Simulation summary

[PET-OMAD-S (machine-learned potential)] ScWV4 (F-43m): energy of formation = 0.09 eV per atom
[OFR2] tetragonal ZrTiN2 (P4/mmm, #123): density of states within about 0.2 eV of the Fermi level = 0.423 states/eV per atom, mean Fermi velocity = 7.130 10⁵ m/s, energy relative to the P-6m2 structure = -49.72 meV/atom